Task: estimate the DD-r²SCANH with spin-orbit coupling result for Na3Cu3P2 [R-3m].
Answer: theoretical band gap 0.93 eV

Task: estimate the r2SCAN meta-GGA result for MgZn3AlAsS4 [P1].
Answer: volume 20.9 Å³/atom

Q: What does r2SCAN meta-GGA give for a (001)-oriented monoclinic MgNi$_8$In$_3$N$_2$ surface [#10] (remark: on (001), with the saddle 0.34 eV below the gas)?
A: The barrier to splitting gaseous CO2 in r2SCAN is 0.00 eV.

Task: estimate the derived from HSE06, and from a hydrogen-like model (on r²SCAN+rVV10's band mass), and from the study of a defect (r²SCAN+rVV10, against HSE06's band edges) result for fluorine replacing oxygen (F$_\text{O}$) in orthorhombic ordered Cd$_{0.75}$Zn$_{0.25}$O [#31].
Answer: formation energy of the ionised donor at the conduction-band bottom -0.86 eV

Q: What does derived from HSE06, and from the study of doping limits (r²SCAN+rVV10, against HSE06's band edges) give for Mg30HgZnSe32 [Pm-3m]?
A: The span between the two doping limits is 1.09 eV.

Task: estimate the r2SCAN meta-GGA result for monoclinic Y$_7$Bi$_3$O$_{10}$Cl$_{10}$ [#6].
Answer: formation energy -2.83 eV/atom

Task: estimate the GW (G0W0@r²SCAN) result for tetragonal CdBeTe$_2$ [#122] (start: r²SCAN).
Answer: theoretical band gap 3.05 eV

Q: What does r²SCAN+rVV10 give for IrCuAl2 [Fm-3m]?
A: The energy above competing phases is 86 meV/atom and the states at Fermi level is 0.34 per eV per atom.